First-principles data

Fe3Co2Ir3 [R-3m]; DFT-r2SCAN; ρ 13.71 g/cm³; energy relative to competing phases 58 meV atom⁻¹; cohesive energy per atom 5.71 eV atom⁻¹; N(EF) 0.58 per eV per atom